Calculated properties

orthorhombic ordered Hf$_{0.75}$Ti$_{0.25}$S [Fmm2, orthorhombic] by PET-OMAD-S (machine-learned potential) → TiS–HfS mixing energy (P$\bar{6}$m2 endmembers as reference) 15.93 meV/atom
HfTiS2 [Imm2] by DFT-HSE06 (remark: doubtful: it includes the strain energy of another functional's geometry) → TiS–HfS mixing energy (P$\bar{6}$m2 endmembers as reference) 14.85 meV/atom